When the Sr_Dy defect in bixbyite Dy2O3 (8a site, 6-fold coordinated by O, average neighbour distance 2.28 Å, at the chemical potentials giving the lowest formation energy, μ_Sr = -4.89 eV and μ_Dy = -7.83 eV referenced to the elements) is calculated with r²SCAN with HSE06 band edges (remark: the guest's 4f shell is frozen; not checked against measurements), the formation energy with Fermi level at valence band top (charge +1) is 1.27 eV, the formation energy with Fermi level at valence band top (charge -1) is 2.65 eV and the formation energy with Fermi level in mid gap is -0.08 eV.
When aqueous SiH(GeH3)2-OH (before any attack on the bond shown by the dash) is calculated with ωB97M-V/SMD//B3LYP-D4, the Si-O Wiberg bond order (bond to the leaving group) is 0.74, the intrinsic atomic orbital charge on the central Si is 0.78 e, the intrinsic atomic orbital charge on the leaving O is -0.91 e, the HOMO energy is -9.087 eV and the LUMO energy (may be a diffuse state) is 0.900 eV.
We ran r²SCAN on HSE06 geometries on F on O's site next to Y on Hf's site in HfZrO4 (Pc) (polar orthorhombic phase, Hf and Zr in alternate (001) planes, charge +1, spin 1/2, on the O site with 2 Hf and 1 Zr at a mean 2.11 Å, about C1 symmetry, nucleus: Y with 1 F at 2.20 Å and 6 O at 2.20 to 2.35 Å, part of the defect, 2.35 Å from the atom with the most spin) (remark: a lower, rearranged state exists) and found that its net spin on the atom (in its Voronoi cell) is -0.002 electrons.
When the surface reaction HfCl* ⟶ Hf* + Cl* on the Hf/N-terminated HfN(100) slab is calculated with harmonic transition-state theory on optB88-vdW//rev-vdW-DF2 (remark: the same calculation in rev-vdW-DF2 missed its lab check on barriers), the log10 of the forward rate constant in s⁻¹ (200 °C) is 4.8, the log10 of the forward rate constant in s⁻¹ (300 °C) is 6.2, the log10 of the forward rate constant in s⁻¹ (400 °C) is 7.1 and the log10 of the backward rate constant in s⁻¹ (300 °C, per site at unit coverages) is 10.3.
When the ligand-exchange equilibrium [Pt(OH)4(H2O)2] + C5H8O2 ⇌ [Pt(C5H7O2)(OH)3(H2O)2] + H2O in water (ligand, in any protonation state: acetylacetonate) is calculated with ωB97M-V/C-PCM//B3LYP-D4 with no outer waters (remark: not checked against measurements, and ωB97M-V/SMD's mean absolute error on binding constants is 9.3 log units), the log10 of the equilibrium constant at 25 °C is 8.3.
We ran HSE06 on the Tc_Si defect in 4H-SiC (4H polytype, charge 0, spin 1/2, on the quasi-cubic site of Si, about C1 symmetry, nucleus: C with 3 Si at 1.87 to 1.88 Å and 1 Tc at 2.04 Å, 2.04 Å from the atom with the most spin) and found that its principal ¹³C hyperfine value (smallest in size) is -10.9 MHz, its principal ¹³C hyperfine value (middle in size) is -15.6 MHz, its principal ¹³C hyperfine value (largest in size) is -16.5 MHz and its core-polarization part of the isotropic ¹³C hyperfine coupling is 0.56 MHz.
We ran ωB97M-V with measured sublimation enthalpies and rev-vdW-DF2's formation energy of the solid on the reaction Cu(P(CH3)3)(acac)(g) + 3 Al(CH3)3(g) → CuAl2(s) + Al(acac)(CH3)2(g) + P(CH3)3(g) + 7 CH3(g) (acac: acetylacetonate) (remark: this method missed its lab check) and found that its reaction enthalpy at 298 K is 9.48 eV.
When Mo on the Al site at the coincidence interface between NiAl(110) and O-terminated α-quartz SiO2(0001) (lowest-energy site, one solute atom per 1.74 nm², 15:8 surface unit cell match, twist angle 30°, SiO2 strain 2.9% and 0.8%) is calculated with r2SCAN (remark: an idealized interface, with no sites tried inside the SiO2; the partner has distorted), the shortest Mo-Ni distance from the solute is 2.37 Å, the shortest Mo-Al distance from the solute is 2.93 Å, the Bader charge of the Mo solute is 0.68 e, the Hirshfeld magnetic moment of the Mo solute is 0.00 μB and the Voronoi volume of the Mo solute is 11.9 Å³.
We ran r²SCAN+rVV10//rev-vdW-DF2 on the reaction N2O* → NO* + N* on Mo(110) precovered with 1.1 PhMe per nm² (1.75 nm² cell) (remark: the same calculation in rev-vdW-DF2 missed its lab check on clean surfaces' barriers; an adsorbed state may be short-lived; it may split as it lands; the top lies below the separated reactants or products) and found that its activation barrier from the adsorbed reactant is -0.05 eV.
We ran HISS on interstitial C near the interface of SiO2 on 4H-SiC(1-100) (1.1 Å into the amorphous SiO2 from interface 1, bonded to 1 C + 1 O at charge +2, bonded to 1 O at charge -2, Fermi level at the VBM of 4H-SiC, against graphite) (remark: one site in one model; includes a wider rearrangement of the stack; not checked against measurements) and found that its formation energy (charge +2) is -0.55 eV.
We ran HISS on interstitial Cl in amorphous In-Zn oxide (In:Zn = 1:5) (Fermi level at the conduction band minimum, against ½Cl2) (remark: a learned potential made the glass; not checked against measurements) and found that its standard deviation over sites of the formation energy (charge -1) is 0.41 eV.
We ran B3LYP-D4/C-PCM on the second transition state in the aqueous cleavage of the In-N bond of In(NH2)2(NH3)-NHIn(NH2)2(NH3) (a cluster model of InN) by HF with H3O⁺ (3 further explicit waters, etchant at 1 mol/L, its parts already together, a path on which the metal first binds the new group; at this point: In-N breaks) and found that its In-N distance (bond to the leaving group) is 3.305 Å and its magnitude of the imaginary frequency is 116 cm-1.
We ran optB86b-vdW on a two-layer stack of MgCl2 atop PtSe2 in the antiparallel registry lying halfway between AbC AcB and AbC BaC (stacking listed bottom to top, anions in uppercase, layers strained to a common in-plane lattice constant) (remark: not checked against measurements) and found that its electrostatic potential step (vacuum above minus below) is 172.5 mV.
We ran r2SCAN on an O atom (bonded to 1 In and 2 Ga at 1.83 to 2.16 Å) in amorphous oxide with a metal composition of In:Ga:Zn = 2:3:1 (quenched sample no. 7, free of defects) (remark: such values missed their lab check; a learned potential made the glass) and found that its quadrupole coupling C_Q of ¹⁷O is 5.63 MHz and its field-gradient asymmetry η is 0.25.
When one adsorbed Mg atom at a B-type step (triangular, {111}-like step face) on Mg(0001) is calculated with transition-state theory on PBEsol with r²SCAN+rVV10's prefactor (remark: the same calculation in r2SCAN+rVV10 missed its lab check on barriers), the rate per path of descending the step by a hop (25 °C) is 1.3e+10 s⁻¹ and the rate per path of descending the step by a hop (100 °C) is 3.5e+10 s⁻¹.
We ran r2SCAN on an O atom (bonded to 1 In and 3 Zn; 3.69 Å from the defect) at interstitial H (charge -1; as a hydroxyl; nearest metals Zn at 2.3 Å, Zn at 2.7 Å, Zn at 2.7 Å, Ga at 2.8 Å and In at 2.8 Å) in amorphous oxide with a metal composition of In:Ga:Zn = 1:1:4 (remark: such values missed their lab check; a learned potential made the glass; metals trap two of the electrons, and in HSE06 such forms are almost never as stable as charge +1; includes a lasting rearrangement of the glass) and found that its quadrupole coupling C_Q of ¹⁷O is -2.12 MHz and its field-gradient asymmetry η is 0.55.
When C on As's site next to C on As's site in CuAu-I ordered InGaAs2 (P-4m2) (In and Ga in alternate (001) planes (the real alloy is mostly random), charge +2, C1 symmetry) is calculated with PBEsol at r²SCAN's lattice, the bond length C-C (at the defect, 64-site cell, one k-point) is 1.266 Å.
When the reaction Rh(acac)(CO)2(g) + 2 O3(g) → Rh(s) + 3 CO2(g) + 4 CO(g) + 7/2 H2(g) (acac: acetylacetonate) is calculated with RPBE//rev-vdW-DF2 (remark: this method missed its lab check, putting depositions too far uphill), the electronic reaction energy is -10.60 eV, the reaction free energy with each gas at 1 bar (200 °C) is -16.24 eV, the reaction free energy with each gas at 1 bar (300 °C) is -17.24 eV and the reaction free energy with each gas at 1 bar (400 °C) is -18.24 eV.
We ran DD-PBE0 on HSE06 geometries on the Ti_Hf defect in HfSiO4 (I4_1/amd, no. 141) (charge -2, spin 1, about Cs symmetry, nucleus: O with 1 Si at 1.60 Å, 1 Hf at 2.12 Å and 1 Ti at 2.12 Å, 2.12 Å from the atom with the most spin) and found that its isotropic ¹⁷O hyperfine coupling a is 5.18 MHz, its axial ¹⁷O hyperfine coupling b (A∥ = a + 2b) is -0.13 MHz, its quadrupole coupling eQVzz/h of ¹⁷O is -2.72 MHz and its net spin on the atom (in its Voronoi cell) is 0.042 electrons.
We ran HSE06 on r²SCAN+rVV10 geometries on polar orthorhombic (Pca21) ZrO2 with Lu on 6.25% of the cation sites and compensating vacancies on 1.56% of the O sites ((001) film at +2% biaxial strain, one quasi-random Zr30Lu2O63 cell, uniform polarization reversal with oxygen crossing the cation planes, through Pbcm) (remark: not checked against measurements) and found that its switching barrier is 181.6 meV per formula unit.
We ran ωB97M-V/C-PCM//B3LYP-D4 on the Ge(SiH3)2(OH)-SiH3 + HF2⁻ + NH4⁺ reaction (aqueous, Ge-Si cleavage, SiGe cluster model) (1 M pre-complexed etchant, +3 explicit H2O, direct reaction, no adduct formed) (remark: this method missed its lab check) and found that its Gibbs energy of the reactant complex relative to the separated reactants (25 °C) is 23.0 kJ/mol, its Gibbs energy of the intermediate relative to the separated reactants (with the bond broken and a new group on the center, 25 °C) is 156.9 kJ/mol and its Gibbs energy of the product complex relative to the separated reactants (25 °C) is -7.8 kJ/mol.
When V_O–H complex near the a-HfO2/a-Al2O3 interface (within non-crystalline Al2O3, 0.9 Å from interface no. 1) is calculated with HSE06 (remark: one site in one model; a lower structure may be missing; the passivant doesn't stay bonded at the defect; a nearby site is lower; a lower state of another sort isn't counted; includes a wider rearrangement of the stack; its depth differs with its charge; not checked against measurements), the binding energy (positive if bound) relative to a free H atom (Fermi level at the VBM of amorphous HfO2) is 4.98 eV.
When Ti migration by the vacancy mechanism in Ni2Al3 (P-3m1) (on Ni's site, paired with a vacancy of Ni, rich limits set by the pure elements or spontaneous vacancies, ignoring other compounds) is calculated with PBEsol on r²SCAN geometries (remark: the same calculation in r2SCAN missed its lab check; an upper bound; diffusion in real samples may be far faster), the activation energy of diffusion with equilibrium vacancies (Ni-rich) is 3.07 eV and the activation energy of diffusion with equilibrium vacancies (Al-rich) is 1.52 eV.
When silicon cluster Si(SiH3)2(OH)-H: Si-H cleavage by aqueous HF with H3O⁺ (extra explicit H2O: 3, etchant: 1 mol/L, preassociated, mechanism: associative) is calculated with B3LYP-D4/C-PCM (remark: this method missed its lab check), the Gibbs energy rise at 25 °C (between the two points that set ωB97M-V's barrier) is 78.1 kJ/mol.
We ran ωB97X-D3(BJ) on the gas-phase ligand exchange Zr(CH3)2F2 + Al(CH3)3 → Zr(CH3)3F + Al(CH3)2F and found that its Zr-F distance (reacting bond in the first reactant) is 1.91 Å, its Zr-F Mayer bond order (reacting bond in the first reactant) is 0.91, its Hirshfeld charge on the Zr in the first reactant is 0.88 e, its Al-C distance (reacting bond in the second reactant) is 1.96 Å, its Al-C Mayer bond order (reacting bond in the second reactant) is 1.05 and its Hirshfeld charge on the Al in the second reactant is 0.59 e.
We ran LAK on r²SCAN geometries on an O atom (bonded to 1 Ga and 3 Zn; 2.95 Å from the defect) at an O vacancy holding two H (charge +2; as one H on metal and a hydroxyl; the missing O was bonded to 2 Ga and 1 Zn; nearest metals Ga at 1.8 Å, Zn at 2.2 Å, Ga at 2.9 Å, Zn at 3.1 Å and Ga at 3.2 Å) in amorphous Ga-Zn-O with Ga:Zn = 1:1 (remark: such values missed their lab check; a learned potential made the glass) and found that its quadrupole coupling C_Q of ¹⁷O is -1.94 MHz.
We ran rev-vdW-DF2 on the reaction Ru(C2H5)Cp(CO)2(g) + 71/8 O2(g) → Ru(s) + 9 CO2(g) + 13/4 H2(g) + 7/4 H2O(g) (remark: this method missed its lab check, putting depositions too far uphill) and found that its electronic reaction energy is -36.40 eV, its reaction free energy with each gas at 1 bar (200 °C) is -38.81 eV, its reaction free energy with each gas at 1 bar (300 °C) is -39.24 eV and its reaction free energy with each gas at 1 bar (400 °C) is -39.69 eV.
We ran r2SCAN on an O-vacancy–F complex near the SiO2/Si0.5Ge0.5(001) interface (Si0.5Ge0.5 strained to Si) (distance from interface 1 into the Si0.5Ge0.5: 0.3 Å) (remark: one site in one model; the same calculation in HSE06 missed its lab check) and found that its transition level above valence band of Si0.5Ge0.5 (+1/-1) is 0.18 eV.
We ran HSE06-D3(BJ)//r²SCAN+rVV10 on the reaction O-H* + Cu(acac)2 → O-Cu(acac)* + Hacac (first ligand exchange) on hydroxylated monoclinic-phase HfO2 (-111), OH site density 2.3 per nm² terminal plus 2.3 per nm² bridging (1.31 nm² slab cell) (remark: r2SCAN+rVV10 missed its lab check on barriers; a higher saddle may lie on the way; a lower path may exist) and found that its overall barrier (largest rise from any state to a later one, desorption included) is 2.03 eV.
We ran rev-vdW-DF2 on atomic chlorine adsorbed on the Si-terminated (110) surface of Mo3Si with 17.0 preadsorbed oxygen atoms per nm² (simulation cell of 1.35 nm² in the surface plane) (remark: the surface itself rearranges; the layer rearranges into a lower form than its reference; an adsorbed state may be short-lived; the layer has a lower arrangement that the search missed; the search may have missed a lower arrangement of the layer; may include a further rebuilding of the surface) and found that its net Bader charge on the adsorbate is -0.73 e, its work function change on adsorption is 0.07 eV and its highest harmonic wavenumber of the adsorbate is 384 cm-1.
When layered hexagonal (held flat) GaN with Mg on 16.7% of the cation sites and Ti on 16.7% of the cation sites (clamped to the wurtzite phase's (0001) plane at 0% biaxial strain, one quasi-random Ga32Mg8Ti8N48 cell) is calculated with HSE06 on r²SCAN+rVV10 geometries (remark: not checked against measurements), the energy relative to the wurtzite film is 382.1 meV per formula unit.
We ran r²SCAN+rVV10 on rescaled rev-vdW-DF2 geometries on atomic S on the N-terminated ε-TaN(10-11) surface (1.2 S atoms/nm², most stable site) (remark: the same calculation in rev-vdW-DF2 missed its lab check on pure metals) and found that its adsorption energy (S taken from gaseous H2S minus H2, negative if exothermic) is -3.20 eV.